DFT results

α-gallium sesquioxide, Al atom occupying a Ga lattice site (AlGa), uncharged defects at 1E20/cm3, mean over crystal directions
functional: HSE06 (partly with r²SCAN force constants) + T-matrix and Boltzmann transport
remark: the same calculation in r2SCAN missed its lab check
kL (T = 300 K, boundary scattering length 20 nm): 5.53 W/(m K)
kL (T = 300 K, boundary scattering length 100 nm): 8.41 W/(m K)
kL (T = 300 K, boundary scattering length 1000 nm): 12.2 W/(m K)

zinc-blende boron monophosphide [No. 216], F atom occupying a P lattice site (FP), charge state +1, 1 unpaired electron, off-center F, free-carrier scattering neglected
functional: PBEsol (partly with r²SCAN force constants) + T-matrix and Boltzmann transport
remark: the same calculation in r2SCAN missed its lab check on dopants that give free carriers; leaves out scattering by the defect's spin or reorientation; rough, as it's largely extrapolated to long waves; from a small supercell, whose images affect the defect strongly
phononic thermal conductivity at 300 K with 1 × 10²¹ defects per cubic centimetre: 41.7 W/(m K)

α-aluminum(III) oxide [No. 167], interstitial As atom (As_{i}), charge state +3, free-carrier scattering neglected, directionally averaged
functional: r²SCAN + T-matrix and Boltzmann transport
remark: this method missed its lab check on dopants that give free carriers; the defect's scattering is probably a little low
lattice heat conductivity for 1 × 10¹⁷ defects per cubic centimetre at 300 K: 39.5 W/(m K)
phonon heat conductivity for 1 × 10¹⁸ defects per cubic centimetre at 300 K: 39.2 W/(m K)
κL at 300 K with 1 × 10¹⁹ defects/cm³: 36.7 W/(m K)
lattice thermal conductivity at 300 K for a defect concentration of 1 × 10²⁰ cm⁻³: 25.6 W/(m K)
phononic thermal conductivity at 300 K with 1 × 10²¹ defects per cubic centimetre: 12.3 W/(m K)

cubic diamond (carbon), Ge at a substitutional site (GeC), neutral defects at 1e20 cm⁻³
functional: PBEsol (partly with r²SCAN force constants) + T-matrix and Boltzmann transport
remark: the same calculation in r2SCAN missed its lab check
kL (T = 300 K, boundary scattering length 20 nm): 64.5 W/(m K)
kL (T = 300 K, boundary scattering length 100 nm): 173 W/(m K)
kL (T = 300 K, boundary scattering length 1000 nm): 326 W/(m K)

3C-SiC [F-43m], interstitial O, neutral
functional: HSE06 (partly with r²SCAN force constants) + T-matrix and Boltzmann transport
remark: the same calculation in r2SCAN missed its lab check; from a small supercell, whose images affect the defect strongly; rough, as an atom is too loosely held to be harmonic
lattice heat conductivity for 1 × 10¹⁷ defects per cubic centimetre at 300 K: 540 W/(m K)
phonon heat conductivity for 1 × 10¹⁸ defects per cubic centimetre at 300 K: 532 W/(m K)
κL at 300 K with 1 × 10¹⁹ defects/cm³: 466 W/(m K)
lattice thermal conductivity at 300 K for a defect concentration of 1 × 10²⁰ cm⁻³: 267 W/(m K)
phononic thermal conductivity at 300 K with 1 × 10²¹ defects per cubic centimetre: 86.3 W/(m K)

wurtzite AlN [P63mc], Ti on Al's site, charge +1, no free-carrier scattering, averaged over directions
functional: HSE06 (partly with r²SCAN force constants) + T-matrix and Boltzmann transport
remark: the same calculation in r2SCAN missed its lab check on dopants that give free carriers; the defect's scattering is probably a little low
lattice heat conductivity for 1 × 10¹⁷ defects per cubic centimetre at 300 K: 340 W/(m K)
phonon heat conductivity for 1 × 10¹⁸ defects per cubic centimetre at 300 K: 338 W/(m K)
κL at 300 K with 1 × 10¹⁹ defects/cm³: 319 W/(m K)
lattice thermal conductivity at 300 K for a defect concentration of 1 × 10²⁰ cm⁻³: 229 W/(m K)
phononic thermal conductivity at 300 K with 1 × 10²¹ defects per cubic centimetre: 98.9 W/(m K)

GaN (gallium mononitride), H atom occupying a N lattice site (HN), neutral, off-site H, vacancy–interstitial-like, directionally averaged
functional: PBEsol (partly with r²SCAN force constants) + T-matrix and Boltzmann transport
remark: the same calculation in r2SCAN missed its lab check; rough, as it's largely extrapolated to long waves; from a small supercell, whose images affect the defect strongly
phononic thermal conductivity at 300 K with 1 × 10²¹ defects per cubic centimetre: 23.8 W/(m K)

cubic boron nitride, Ga atom occupying a B lattice site (GaB), charge state q = 0
functional: PBEsol (partly with r²SCAN force constants) + T-matrix and Boltzmann transport
remark: the same calculation in r2SCAN missed its lab check
lattice heat conductivity for 1 × 10¹⁷ defects per cubic centimetre at 300 K: 864 W/(m K)
phonon heat conductivity for 1 × 10¹⁸ defects per cubic centimetre at 300 K: 829 W/(m K)
κL at 300 K with 1 × 10¹⁹ defects/cm³: 682 W/(m K)
lattice thermal conductivity at 300 K for a defect concentration of 1 × 10²⁰ cm⁻³: 361 W/(m K)
phononic thermal conductivity at 300 K with 1 × 10²¹ defects per cubic centimetre: 111 W/(m K)

ZnO (zinc monoxide), Mo atom occupying a Zn lattice site (MoZn), net charge +4 per defect, number density 1 x 10^20/cm^3, scattering by free charge carriers excluded
functional: r²SCAN + T-matrix and Boltzmann transport
remark: this method missed its lab check on dopants that give free carriers; the defect's scattering is probably a little low; the change in the bonds probably reaches beyond the atoms calculated; rough, as a distortion around the defect is nearly unstable
lattice thermal conductivity perpendicular to the c axis at 300 K: 17.1 W/(m K)
lattice contribution to the thermal conductivity in the c direction at 300 K: 18.4 W/(m K)

diamond cubic Si [Fd-3m], Be on Si's site, charge -2, no free-carrier scattering
functional: PBEsol (partly with r²SCAN force constants) + T-matrix and Boltzmann transport
remark: the same calculation in r2SCAN missed its lab check on dopants that give free carriers
lattice heat conductivity for 1 × 10¹⁷ defects per cubic centimetre at 300 K: 131 W/(m K)
phonon heat conductivity for 1 × 10¹⁸ defects per cubic centimetre at 300 K: 131 W/(m K)
κL at 300 K with 1 × 10¹⁹ defects/cm³: 128 W/(m K)
lattice thermal conductivity at 300 K for a defect concentration of 1 × 10²⁰ cm⁻³: 108 W/(m K)
phononic thermal conductivity at 300 K with 1 × 10²¹ defects per cubic centimetre: 58.1 W/(m K)

ZnInGaO4 (IGZO) [No. 160], P atom occupying a Ga lattice site (PGa), ordered host, defect charge +2, defect density 1E20/cm³, carrier scattering of phonons omitted, direction-averaged
functional: PBEsol (partly with r²SCAN force constants) + T-matrix and Boltzmann transport
remark: the same calculation in r2SCAN missed its lab check on dopants that give free carriers; the defect's scattering is probably a little low; the real, disordered material conducts heat much less well
kL (T = 300 K, boundary scattering length 20 nm): 4.76 W/(m K)
kL (T = 300 K, boundary scattering length 100 nm): 8.29 W/(m K)
kL (T = 300 K, boundary scattering length 1000 nm): 14.1 W/(m K)

monoclinic hafnium(IV) oxide, Na atom occupying a Hf lattice site (NaHf), charge state -3, free-carrier scattering neglected, directionally averaged
functional: PBEsol (partly with r²SCAN force constants) + T-matrix and Boltzmann transport
remark: the same calculation in r2SCAN missed its lab check on dopants that give free carriers; the defect's scattering is probably a little low; the host's anharmonic force constants fit less well than usual
lattice heat conductivity for 1 × 10¹⁷ defects per cubic centimetre at 300 K: 13.1 W/(m K)
phonon heat conductivity for 1 × 10¹⁸ defects per cubic centimetre at 300 K: 13.1 W/(m K)
κL at 300 K with 1 × 10¹⁹ defects/cm³: 12.7 W/(m K)
lattice thermal conductivity at 300 K for a defect concentration of 1 × 10²⁰ cm⁻³: 10.2 W/(m K)
phononic thermal conductivity at 300 K with 1 × 10²¹ defects per cubic centimetre: 5.08 W/(m K)